DFT results

[HSE06] O vacancy in the vicinity of the a-InGaZnO4/a-HfO2 interface, d = 6.3 Å from interface 1 into a-InGaZnO4, first shell 2 Ga / 1 In (remark: one site in one model; one charge is only metastable; the glass itself may hold the carrier; a nearby site is lower; a lower state of another sort isn't counted; not converged with the cell's size; a lower structure may be missing; this method missed its lab check): transition level above valence band of amorphous InGaZnO4 (+2/+1) = 3.21 eV, transition level below conduction band of amorphous InGaZnO4 (+2/+1) = -0.58 eV, transition level above valence band of amorphous HfO2 (+2/+1) = 2.97 eV, transition level below conduction band of amorphous HfO2 (+2/+1) = 2.58 eV
[ωB97M-V//ωB97X-D3(BJ)] the gas-phase dissociation GeClI → GeCl + I (remark: not checked against measurements): bond dissociation energy at 0 K = 2.65 eV
[DD-RSH-CAM] cubic SrTiO3 in Pm-3m, Ni on Ti's site (remark: this charge state isn't settled): distance from the Ni atom to its nearest neighbour, O (charge -4) = 2.04 Å, displacement of the Ni atom from the lattice site (charge -4) = 0.01 Å
[CCSD(T)//ωB97X-D3(BJ)] the gas-phase dissociative electron attachment e⁻ + V(OH)3 → V(OH)2⁻ + OH (remark: not checked against measurements; a ground state's spin is unsure): thermochemical threshold energy at 0 K = 3.76 eV
[HSE06] Si dangling bond (backed by two N and one O) with added OH near the interface of Si4O5N2 on Si(001), 4.1 Å from interface 1 on the amorphous Si4O5N2 side (remark: one site in one model; shallow levels aren't counted; a lower structure may be missing): stable charge across the gap of Si = 0.00 e
[scalar-relativistic r²SCAN] isolated system of one neutral sulfur atom and one neutral bismuth atom, lowest electronic state found, classical scattering, repulsive part of the potential, vs. center-of-mass energy (remark: not checked against measurements): momentum-transfer cross section (at 100 eV) = 4.67 Å², momentum-transfer cross section (at 300 eV) = 2.83 Å², momentum-transfer cross section (at 1000 eV) = 1.51 Å², momentum-transfer cross section (at 3000 eV) = 0.762 Å²
[harmonic transition-state theory on RPBE//rev-vdW-DF2] the reaction CF3C(O)2CHC(CF3)O* → CHC(CF3)O* + CF3C(O)O* on Cu(111): log10 of the forward rate constant in s⁻¹ (200 °C) = 7.0, log10 of the forward rate constant in s⁻¹ (300 °C) = 8.1, log10 of the forward rate constant in s⁻¹ (400 °C) = 8.9, log10 of the backward rate constant in s⁻¹ (300 °C, per site at unit coverages) = -3.4
[r2SCAN] In2O3 (Ia-3) with Nb on 3.12% of the In sites (9.5×10²⁰ cm⁻³), periodic array of neutral dopants, site beside 6 O, at the undoped r2SCAN lattice, a competing form, moved to the site beside 6 O, site symmetry -3 (remark: not checked against measurements): energy relative to the preferred form with site symmetry 2 = 0.25 eV, mean nearest-neighbor distance of Nb = 2.054 Å, displacement of Nb from the lattice site = 0.00 Å, magnetic moment per dopant = 0.61 μB
[ωB97M-V/SMD//B3LYP-D4 with no outer waters] aqueous-phase NO2⁻, singlet; ligand, in any protonation state: nitrite: intrinsic atomic orbital charge on the most negative donor atom = -0.60 e
[r2SCAN] Mg-substituted wurtzite ZnO (33.3% cation-site substitution), (0001) film, biaxial strain ε = -2%, one quasi-random cation arrangement in a Zn32Mg16O48 cell (remark: not checked against measurements): electromechanical coupling kt² = 6.8 %
[r²SCAN+rVV10] bare Ru(0001) surface, reaction [C2H3O2]* + Hf(NO3)4 → NO3* + [C2H3O2]Hf(NO3)3* at a full inhibitor layer of acetic acid (bound by AcOH → C2H3O2* + ½ H2; 7.6 per nm²), in-plane cell area 1.57 nm² (remark: an inhibitor lifts off the surface, over an unknown barrier; an unconfirmed saddle): reacting Hf-O distance at the transition state (shortest of 3) = 1.96 Å, reacting Hf-O distance at the transition state (longest of 3) = 4.94 Å, reacting O-Ru distance at the transition state = 2.16 Å
[HSE06] Ga dangling bond with two As and one O back-bond near the Al2O3/cation-terminated In0.5Ga0.5As(001) interface, bottom cation-terminated (001) In0.5Ga0.5As/Al2O3 interface #2, site 0.3 Å into In0.5Ga0.5As (remark: one site in one model): net spin moment (charge state 0) = 1 μB, length of the Ga atom's shortest bond, to O (charge state 0) = 1.87 Å, intrinsic atomic orbital (IAO) charge of the Ga atom (charge state 0) = 0.43 e, largest Hirshfeld spin of one atom, on Ga (charge state 0) = 0.36 μB
[r2SCAN] alpha-quartz SiO2 in P3221, As on Si's site next to Sn on Si's site, charge +1 (remark: such values missed their lab check): initial-state O 1s binding-energy shift from the perfect crystal (one atom 3.1 Å from the defect's centre, the lower in value of 2 sorts there) = 0.97 eV, initial-state O 1s binding-energy shift from the perfect crystal (one atom 3.1 Å from the defect's centre, the higher in value of 2 sorts there) = 1.07 eV, initial-state Si 2p binding-energy shift from the perfect crystal (one atom 3.5 Å from the defect's centre) = 1.24 eV, initial-state Si 2p binding-energy shift from the perfect crystal (one atom 3.6 Å from the defect's centre) = 0.60 eV, initial-state Si 2p binding-energy shift from the perfect crystal (one atom 3.9 Å from the defect's centre) = 1.21 eV, initial-state Si 2p binding-energy shift from the perfect crystal (one atom 4.0 Å from the defect's centre) = 0.54 eV
[r²SCAN+rVV10] S vacancy with added 2 F near the interface of amorphous SiO2 on monolayer MoS2, at a depth of 1.5 Å in single-layer MoS2 from interface 1 (remark: one site in one model; shallow levels aren't counted; a nearby site is lower; a lower state of another sort isn't counted; the defect moves or rebonds away from this site; includes a wider rearrangement of the stack): stable charge with the Fermi level at the VBM of monolayer MoS2 = 0.00 e, stable charge with the Fermi level at the CBM of monolayer MoS2 = -1 e
[transition-state theory with Eckart tunneling on ωB97M-V//ωB97X-D3(BJ)] gas-phase reaction Al(CH3)3 + Si(OOH)(OSiH3)3 → Al(OOSi(OSiH3)3)(CH3)2 + CH4, second reactant: a molecular model of a hydroperoxide; surface modeled: silica (remark: not checked against measurements; another of the model's groups binds in the highest saddle, which may lie too low; overstated, as the saddle lies below the reactants): log10 of the rate constant in cm³ molecule⁻¹ s⁻¹ (100 °C, high-pressure limit) = -11.4, log10 of the rate constant in cm³ molecule⁻¹ s⁻¹ (200 °C, high-pressure limit) = -12.5, log10 of the rate constant in cm³ molecule⁻¹ s⁻¹ (300 °C, high-pressure limit) = -13.2, log10 of the rate constant in cm³ molecule⁻¹ s⁻¹ (400 °C, high-pressure limit) = -13.6
[HSE06] O vacancy with added NH near the a-HfO2/a-In3GaZn2O8 interface, 0.5 Å from interface 1 on the amorphous In3GaZn2O8 side (remark: one site in one model; a lower structure may be missing; the passivant doesn't stay bonded at the defect; includes a wider rearrangement of the stack; not checked against measurements): binding energy (positive if bound) relative to a free NH radical (charge +2 before and after) = 2.63 eV, binding energy (positive if bound) relative to a free NH radical (Fermi level at the VBM of amorphous In3GaZn2O8) = 5.06 eV